## TiTa2NbS8 [P2/m]
r2SCAN+D3(BJ) results
calculated density: 5.449 g cm⁻³
mean NN distance: 2.448 Å
lattice parameter along the a axis: 5.847 Å
unit-cell edge length b: 3.374 Å
cell parameter along the c axis: 11.73 Å
β (conventional cell): 90.06 deg

## NaAu3ZrSe2S2 [Cmm2]
r²SCAN results
calculated density: 6.736 g cm⁻³
mean NN distance: 2.535 Å
unit-cell edge length b: 8.824 Å
cell parameter along the c axis: 6.109 Å
⟨d⟩ from the Au site to its 4 NNs: 2.607 Å

## CeSF [P6_3/mmc]
GGA-PBEsol results
calculated density: 5.899 g cm⁻³
mean NN distance: 2.562 Å
lattice parameter along the a axis: 4.051 Å
cell parameter along the c axis: 7.572 Å
⟨d⟩ from the Ce site to its 3 NNs: 2.339 Å
lab value: CeSF (tetragonal PbFCl type, P4/nmm): density 5.62 g/cm³ (298 K, directly measured, not X-ray)

## Ba2SrRuS6 [R-3]
GGA-PBEsol results
calculated density: 4.366 g cm⁻³
mean NN distance: 2.550 Å
lattice parameter along the a axis: 7.403 Å
cell parameter along the c axis: 15.76 Å
S-site bond distance averaged over the first neighbor shell: 2.346 Å

## ScInPbI6 [P312]
GGA-PBEsol results
calculated density: 4.994 g cm⁻³
mean NN distance: 2.966 Å
lattice parameter along the a axis: 7.793 Å
cell parameter along the c axis: 7.134 Å
⟨d⟩ from the I site to its 3 NNs: 3.144 Å

## C10H7I2NO3S [P-1]
HSE06+D3 results
calculated density: 2.413 g cm⁻³
mean NN distance: 1.286 Å
lattice parameter along the a axis: 4.815 Å
unit-cell edge length b: 7.974 Å
cell parameter along the c axis: 17.47 Å
I-site bond distance averaged over the first neighbor shell: 2.049 Å

## Hf2CrN [P6_3/mmc]
r²SCAN results
remark: not the ground state
calculated density: 11.38 g cm⁻³
mean NN distance: 2.416 Å
lattice parameter along the a axis: 3.155 Å
cell parameter along the c axis: 14.31 Å
⟨d⟩ from the Hf site to its 3 NNs: 2.257 Å

## HfAgZn2 [Fm-3m]
r²SCAN results
calculated density: 10.62 g cm⁻³
mean NN distance: 2.766 Å
lattice parameter along the a axis: 6.389 Å
⟨d⟩ from the Hf site to its 8 NNs: 2.766 Å

## VRh3 [P6_3/mmc]
r²SCAN results
calculated density: 11.09 g cm⁻³
mean NN distance: 2.644 Å
lattice parameter along the a axis: 5.387 Å
cell parameter along the c axis: 4.287 Å
⟨d⟩ from the Rh site to its 12 NNs: 2.671 Å

## Zr4GeCdC2 [P-6m2]
r²SCAN results
calculated density: 6.811 g cm⁻³
mean NN distance: 2.489 Å
lattice parameter along the a axis: 3.342 Å
cell parameter along the c axis: 14.47 Å
⟨d⟩ from the Ge site to its 12 NNs: 3.121 Å

## CsTlCu2Br4 [I222]
r²SCAN results
calculated density: 4.671 g cm⁻³
mean NN distance: 2.551 Å
lattice parameter along the a axis: 7.859 Å
unit-cell edge length b: 8.413 Å
cell parameter along the c axis: 8.430 Å
Br-site bond distance averaged over the first neighbor shell: 2.259 Å

## Ti3S4Te2 [P-3m1]
r2SCAN+D3(BJ) results
calculated density: 4.493 g cm⁻³
mean NN distance: 2.493 Å
lattice parameter along the a axis: 3.510 Å
cell parameter along the c axis: 18.26 Å
Ti-site bond distance averaged over the first neighbor shell: 2.416 Å

## Y2BiS [Fd-3m]
r²SCAN results
calculated density: 6.677 g cm⁻³
mean NN distance: 2.905 Å
lattice parameter along the a axis: 11.86 Å
⟨d⟩ from the S site to its 6 NNs: 2.840 Å

## CuInSbSe4 [Imma]
r²SCAN results
calculated density: 5.930 g cm⁻³
mean NN distance: 2.518 Å
lattice parameter along the a axis: 7.771 Å
unit-cell edge length b: 7.860 Å
cell parameter along the c axis: 11.29 Å
Se-site bond distance averaged over the first neighbor shell: 2.422 Å

## SnSb [R3m]
r2SCAN+rVV10 results
calculated density: 5.774 g cm⁻³
mean NN distance: 2.839 Å
lattice parameter along the a axis: 4.352 Å
cell parameter along the c axis: 25.30 Å
⟨d⟩ from the Sn site to its 4 NNs: 2.840 Å
lab value: SnSb (phase not stated): density 6.94 g/cm³

## Cu4Si2TeSe5 [Cm]
r²SCAN results
calculated density: 5.344 g cm⁻³
mean NN distance: 2.345 Å
lattice parameter along the a axis: 6.879 Å
unit-cell edge length b: 11.65 Å
cell parameter along the c axis: 6.876 Å
β (conventional cell): 110.1 deg

## LiNCO [Cmcm]
r2SCAN+D3(BJ) results
calculated density: 2.021 g cm⁻³
mean NN distance: 1.408 Å
lattice parameter along the a axis: 3.151 Å
unit-cell edge length b: 9.716 Å
cell parameter along the c axis: 5.256 Å
⟨d⟩ from the Li site to its 2 NNs: 2.047 Å

## TiPt2Se6 [C2/m]
r2SCAN+D3(BJ) results
calculated density: 7.497 g cm⁻³
mean NN distance: 2.517 Å
lattice parameter along the a axis: 12.11 Å
unit-cell edge length b: 3.651 Å
cell parameter along the c axis: 10.22 Å
β (conventional cell): 116.6 deg

## VPt2S6 [R-3], antiferromagnetic order between adjacent (10-11) planes
r2SCAN+rVV10 results
calculated density: 6.262 g cm⁻³
mean NN distance: 2.388 Å

## Rb3KCa2Pb2 [Pm]
r²SCAN results
calculated density: 3.148 g cm⁻³
mean NN distance: 3.545 Å
lattice parameter along the a axis: 7.503 Å
unit-cell edge length b: 7.473 Å
cell parameter along the c axis: 7.600 Å
β (conventional cell): 102.0 deg

## BaSrCdLaTe4 [P2/m]
r²SCAN results
calculated density: 5.625 g cm⁻³
mean NN distance: 3.242 Å
lattice parameter along the a axis: 8.056 Å
unit-cell edge length b: 4.648 Å
cell parameter along the c axis: 8.250 Å
β (conventional cell): 109.5 deg

## FeCoNi2 [Pmmm]
GGA-PBEsol results
calculated density: 9.103 g cm⁻³
mean NN distance: 2.421 Å
lattice parameter along the a axis: 2.437 Å
unit-cell edge length b: 3.555 Å
cell parameter along the c axis: 4.888 Å
⟨d⟩ from the Ni site to its 12 NNs: 2.465 Å

## Sr2TiNbO6 [Fm-3m]
r²SCAN results
calculated density: 5.437 g cm⁻³
mean NN distance: 2.147 Å
lattice parameter along the a axis: 7.954 Å
⟨d⟩ from the Ti site to its 6 NNs: 1.977 Å

## L21 FeCo2Ge, -1% isotropic strain within the (001) plane
GGA-PBEsol results
calculated density: 9.108 g cm⁻³
mean NN distance: 2.444 Å
shortest Co–neighbor distance in the first coordination shell: 2.444 Å
longest Co bond length in the first coordination shell: 2.444 Å
εzz (z normal to the (001) plane): 1.702 %